First-principles data

| compound | space group | case | method | remark | result |
|---|---|---|---|---|---|
| reaction between adsorbed H2O and one oxygen adatom forming 2 surface-bound OH species on the (110) face of tungsten | - | - | harmonic transition-state theory on rev-vdW-DF2 | this method missed its lab check on barriers | lg(k_rev/s⁻¹) at 300 °C, site-normalised, unit coverages 10.2 |
| one added water molecule (whole or as two hydroxyls) in amorphous Ga-Zn oxide (Ga:Zn = 1:5) | - | at a site beside a void where it rests at charge 0 as two hydroxyls, with O bonded to Zn at 2.01 Å, Zn at 2.05 Å, Zn at 2.09 Å, and O bonded to Ga at 1.94 Å, Zn at 2.07 Å, Zn at 2.12 Å | DFT-HSE06 | a learned potential made the glass; not checked against measurements, and a related check on crystals missed; one site in one model; includes a lasting rearrangement of the glass | energy of two hydroxyls relative to the intact molecule -0.37 eV |
| O vacancy in freestanding monolayer SnO | - | - | DFT-HSE06 | such sites, shapes and spins missed their lab check | N_↑ − N_↓ (q = +2) 0.0 μB; N_↑ − N_↓ (q = +1) 1 μB; N_↑ − N_↓ (q = 0) 0.0 μB; N_↑ − N_↓ (q = -1) 1 μB; N_↑ − N_↓ (q = -2) 0.0 μB |
| H2 on Si-terminated tetragonal MoSi2(112) with 16.9 preadsorbed F atoms per nm² | - | 1.24 nm² of surface per periodic cell | optB88-vdW//rev-vdW-DF2 | the same calculation in rev-vdW-DF2 missed its lab check on clean surfaces; the surface itself rearranges; may include a further rebuilding of the surface | chemisorption or physisorption energy (negative if bound) -0.12 eV; change in adsorption energy relative to the clean surface (positive = weaker binding) -0.04 eV |
| dissociation step *COOH → *CO + *OH on the (0001) facet of Ru | - | - | RPBE//rev-vdW-DF2 | - | energy barrier for the surface reaction from the adsorbed initial state 0.43 eV |
| the gas-phase ion-pair formation e⁻ + Fe(PF3)2 → Fe(PF3)⁺ + PF3⁻ + e⁻ | - | - | ωB97M-V//ωB97X-D3(BJ) | not checked against measurements | minimum energy thermochemically required for the reaction at 0 K 7.71 eV |
| amorphous Ga-Zn-O with Ga:Zn = 2:1 | - | Ga atom (bonded to 5 O; 3.75 Å from the defect) at interstitial H (charge -1; as a hydroxyl; nearest metals Zn at 2.6 Å, Zn at 2.6 Å, Zn at 2.6 Å, Zn at 2.7 Å and Zn at 2.7 Å) | DFT-r2SCAN | not checked against measurements; a learned potential made the glass; metals trap two of the electrons, and in HSE06 such forms are almost never as stable as charge +1; includes a lasting rearrangement of the glass; without the cell's charged background, about 0.2 eV higher per unit of positive charge; with the core hole its sign may differ | Ga 1s BE shift (initial state only) vs. mean Ga BE of the defect-free film -0.41 eV; initial-state Ga 1s core-level binding energy shift relative to the same atom in the defect-free structure 0.02 eV |
| dimerized Si(100) (2×1) fully covered by OH/H pairs, one per dimer, with the OH groups in line along one side of the row | - | C atom (in CH4O2S, which has no bond to the surface; bonded to 3 H and S) of reacted MeSO3H (split into CH4O2S (with no bond to the surface) and O (on Si)), areal coverage of 0.85 per square nanometer | r2SCAN ΔSCF on r2SCAN+rVV10 geometries | its lab check passed, but had no case like this; other products may be lower | EB(C 1s) (adsorbate-free surface E_vac = 0, calibrated to one experimental line) 289.64 eV |
| clean Ge(001)-2x1 with its in-plane lattice constant changed by +1.5% | - | reaction Si2H6(g) → SiH3* + SiH3* (dissociative adsorption; the two halves go to facing atoms of two dimer rows) at whichever two nearby dimer atoms give the lowest path (bare Ge and bare Ge), cell cross-section 2.64 nm² parallel to the surface | transition-state theory on rev-vdW-DF2//r2SCAN+rVV10 | r2SCAN+rVV10 missed its lab check on barriers; a lower path may exist | base-10 logarithm of the per-site rate (s⁻¹, per free site) of barrier crossing from the gas at 1 Torr and 300 °C -3.9; base-10 logarithm of the per-site rate (s⁻¹, per free site) of barrier crossing from the gas at 1 Torr and 400 °C -3.1; base-10 logarithm of the per-site rate (s⁻¹, per free site) of barrier crossing from the gas at 1 Torr and 500 °C -2.6; log10 of the surface reaction rate constant in s⁻¹, starting from the adsorbed state, at 300 °C 3.6; log10 of the surface reaction rate constant in s⁻¹, starting from the adsorbed state, at 400 °C 4.8; log10 of the surface reaction rate constant in s⁻¹, starting from the adsorbed state, at 500 °C 5.7 |
| reaction Zr(CH3)(Cp)* → Zr(Cp)* + CH3* on Si-terminated ZrSi2(021) (axes c < a < b) | - | - | optB88-vdW//rev-vdW-DF2 | the same calculation in rev-vdW-DF2 missed its lab check | energy barrier for the surface reaction from the adsorbed initial state 0.13 eV |
| amorphous SiO2 surface bearing 4.1 OH per square nanometre | - | etch step (*O)2SiF(OH) + HF(g) + H2O(g) → (*O)SiF2(OH) + *OH + H2O(g) (HF breaking the Si-O back bond, with H2O as the proton's relay), four-coordinate silicon site, initial bond distances 1.59 Å to fluorine and 1.59, 1.61 and 1.63 Å to oxygen, 1.45 nm² cell | transition-state theory on ωB97M-V//r2SCAN+rVV10 | r2SCAN+rVV10 missed its lab check on barriers; one patch of a glass that a learned potential made; one site of one small amorphous model; the products lie above the transition state; the reference surface relaxed to a lower form; the surface is metastable, as it has a lower form | log10 k (k in s⁻¹) at 25 °C, starting from an intermediate 8.1; log10 k (k in s⁻¹) at 250 °C, starting from an intermediate 10.8; log10 k (k in s⁻¹) at 600 °C, starting from an intermediate 12.3 |
| amorphous Al2SiO5 | - | reaction Al-O + H2O → Al-OH + H-O of one molecule with one Al-O bond, at one 1.7 Å bond picked for a low transition state and for a low product, with the attacked Al bonded to 4 O, and the leaving O to 2 Al at an angle of 126° to the bond | rev-vdW-DF2 on r2SCAN+rVV10 geometries | barely checked against measurements; a learned potential made the glass; other bonds change too; probably about 0.2 eV too low, to judge by coupled cluster on molecules; the search is unsure in glasses with a metal; includes the molecule's move from another atom, where it may react more easily; next to no barrier is left with zero-point energy; the attacked bond doesn't fully break | ΔE‡ relative to the molecule's lowest minimum beside the bond 0.04 eV |
| monoclinic ZrO2 | - | substitutional Ge impurity at the Zr site (Ge_Zr) | G0W0 from r2SCAN + r2SCAN relaxation energies | the host's gap may be too narrow; the carriers probably lie mostly on the host's atoms; not converged with the cell's size; not checked against measurements | transition level (−2/0) above Ev 3.90 eV |
| the reaction Al(C2H5)2(CH3O)* → Al(C2H5)(CH3O)* + C2H5* on Al-terminated Al3Ta(110) | - | - | optB88-vdW//rev-vdW-DF2 | the same calculation in rev-vdW-DF2 missed its lab check; an earlier saddle may be higher; no saddle, and the path may rise further; the top lies below the separated reactants or products | barrier along the proposed path, relative to the adsorbed reactant -0.06 eV; highest energy on the proposed pathway, relative to the vapour-phase reactant -2.23 eV |
| the fourth transition state in the aqueous cleavage of the Si-O bond of SiH-O at a corner of the cage Si4O6, whose other corners bear H (a cluster model of hydrogen silsesquioxane) by water (helped by H3PO4) | - | 3 further explicit waters, etchant at 1 mol/L, associative path; at this point: Si-O breaks and 3 H transfers | ωB97M-V/SMD//B3LYP-D4 | - | Wiberg bond index of the Si–O bond to the leaving group 0.31; IAO partial charge of the central Si 1.60 e; intrinsic atomic orbital (IAO) charge of the departing oxygen -0.93 e |
| amorphous HfO2 with 6.7 OH per nm² | - | reaction O-[C6H11]* + HfCl4 → O-HfCl3* + [C6H11]Cl at a full inhibitor layer of 3-hexyne (bound by hexyne + H* → C6H11*; 2.5 per nm²), less one molecule per cell,, 1.19 nm² cell, gas at 10 Pa | transition-state theory on r2SCAN+rVV10 | not checked against measurements; one patch of a glass that a learned potential made; with estimated vibrations | log10 of the net rate per site in s⁻¹ at 150 °C, ignoring competing reactions -9.4; log10 of the net rate per site in s⁻¹ at 250 °C, ignoring competing reactions -5.1; log10 of the net rate per site in s⁻¹ at 350 °C, ignoring competing reactions -2.2 |
| acid hydrolysis of the Si–Si bond in the silicon cluster model SiH(SiH3)(OH)-SiH3 by H3O⁺ in aqueous solution | - | adduct-free direct alternative to the lowest reaction path identified, at 1 M etchant with 3 more explicit waters | r2SCAN-D4/SMD//B3LYP-D4 | this method missed its lab check; probably too high, as the hydronium must stay beside the bond | Δ‡G at 25 °C (greatest increase from the reactants or any preceding local minimum) 153.3 kJ mol⁻¹ |
| gas-phase ion-pair formation e⁻ + SiEt(NMe2)2 → Si(NMe2)2⁺ + C2H5⁻ + e⁻ | - | - | PBE0-D3(BJ)//ωB97X-D3(BJ) | not checked against measurements | minimum energy thermochemically required for the reaction at 0 K 9.39 eV |
| LuSi | Cmcm | off-center N on Si's site | RPBE + defect scattering theory | not checked against measurements | orientationally averaged specific residual resistivity (dilute limit) 58.7 μΩ cm per at.% |
| GaP | F-43m | Be on Ga's site at the coherent twin boundary on (111), polar rotation twin boundary, defect charge -1, with respect to the same defect in the bulk on the lower-energy side | HSE06 on r2SCAN geometries (VASP) | not checked against measurements; uncertain by about 0.005 eV from the potential step across the fault | relative energy of the site in a hexagonally stacked layer 1.2 Å from the fault centre towards the anion-terminated face 0.029 eV; site energy at 2.0 Å from the fault center toward the cation face (cubic stacking) 0.013 eV; site energy at 5.1 Å from the fault center toward the cation face (cubic stacking) 0.001 eV |
| reaction CH3N(CH3)CH2C(CH3)(O)O* + O* → CH3N(CH2)CH2C(CH3)(O)O* + OH* on the Cu(111) surface | - | - | rev-vdW-DF2 | not checked against measurements | reaction energy at infinite separation of the adsorbed species 0.07 eV |
| gas-phase dissociation Si(NEt2)(OMe)2 → Si(NEt2)(OMe) + OCH3 | - | - | ωB97M-V//ωB97X-D3(BJ) | not checked against measurements | bond dissociation energy at 0 K 2.58 eV |
| pair of neutral S and Sn atoms in vacuum | - | Φ = V/VC, with VC the bare-nucleus Coulomb repulsion, lowest electronic state found | scalar-relativistic r2SCAN | not checked against measurements | Coulomb screening function at an internuclear distance of 0.25 Å 0.184; Coulomb screening function at an internuclear distance of 0.3 Å 0.147; Coulomb screening function at an internuclear distance of 0.35 Å 0.118; Coulomb screening function at an internuclear distance of 0.4 Å 0.0947; Coulomb screening function at an internuclear distance of 0.45 Å 0.0770; Coulomb screening function at an internuclear distance of 0.5 Å 0.0636 |
| substitutional N on the O site in amorphous In-Zn-O (In:Zn = 5:1) | - | where the host O had bonds of 2.07 Å to Zn and 2.16, 2.19 and 2.33 Å to In, Fermi level at the bottom of the conduction band, with respect to 1/2 N2 and 1/2 O2 | DFT-r2SCAN | a learned potential made the glass; not checked against measurements, and a related check on crystals missed; a single hole may be bound too weakly; one site in one model | formation energy at charge 0 4.85 eV |
| ScRh3 | Pm-3m | structure optimized with r2SCAN | DFT-PBEsol | - | G/A (ballistic) across (001) 1.06 ×10¹⁵ S/m²; G/A (ballistic) across (110) 1.02 ×10¹⁵ S/m²; G/A (ballistic) across (111) 1.02 ×10¹⁵ S/m² |
| GaN (P63mc) with Te on 2.08% of the N sites (9.2×10²⁰ cm⁻³) | - | periodic array of neutral dopants, at the undoped r2SCAN lattice, no spin-orbit coupling | HSE06 on r2SCAN geometries | not checked against measurements | EF relative to the CB edge 1.141 eV |
| pair of neutral Mg and Mo atoms in vacuum | - | lowest-energy electronic solution found, vs. two non-interacting atoms | scalar-relativistic Hartree-Fock | not checked against measurements | E_int at R = 1.1 Å 69.59 eV; E_int at R = 1.2 Å 47.08 eV; E_int at R = 1.3 Å 32.33 eV; E_int at R = 1.4 Å 22.89 eV; E_int at R = 1.5 Å 16.77 eV; E_int at R = 1.6 Å 12.14 eV |
| V3Ga2N | P4132 | structure optimized with r2SCAN | LAK + Boltzmann transport with a constant relaxation time | the same calculation in r2SCAN missed its lab check on Hall coefficients for a constant mean free path; a lower, magnetic state may exist; the mean Hall coefficient's sign depends on the scattering that is assumed | ordinary low-field Hall coefficient RH at 295 K (negative for electrons) -9.90 ×10⁻¹⁰ m³/C |
| Al on Ga's site with added H near the interface of amorphous Al2O3 on amorphous InGaZnO4 | - | 0.4 Å into the amorphous InGaZnO4 from interface 1 | DFT-HSE06 | one site in one model; includes a wider rearrangement of the stack; not checked against measurements | EB, positive when bound, relative to interstitial H 4.7 Å deep in amorphous InGaZnO4, EF = E_VBM of amorphous InGaZnO4 0.22 eV; binding energy versus interstitial H 4.7 Å into amorphous InGaZnO4, positive if bound, EF at the center of the a-InGaZnO4 band gap 0.22 eV; H binding energy relative to interstitial H 4.7 Å into a-InGaZnO4, positive if bound, EF at the CBM of a-InGaZnO4 0.22 eV |
| one Cr atom on defect-free freestanding single-layer 1T-PtS2 | - | - | HSE06+rVV10 on r2SCAN+rVV10 geometries | not checked against measurements; a trap on the path costs more to leave; assumes that the spin changes freely | activation energy for penetration of the sheet from the site where it lands 2.09 eV |
| gas-phase reaction Ir(hfac)(C2H4)2 + H2 → IrH(C2H4)2 + Hhfac | - | hfac: hexafluoroacetylacetonato | PBE0-D3(BJ) | - | magnitude of the imaginary vibrational frequency at the first-order saddle point 858 cm⁻¹; H-H distance of the breaking bond at the TS 1.032 angstrom; d(Ir-O) of the breaking bond in the transition state 3.077 angstrom; forming O-H bond length in the transition state 1.288 angstrom; forming Ir-H bond length in the transition state 1.672 angstrom |
| gas-phase reaction SbCl2(NMe2) → SbCl2 + NMe2 | - | - | r2SCAN-D4//PBE0-D3(BJ) | not checked against measurements | bond dissociation enthalpy at 298 K 213.6 kJ mol⁻¹ |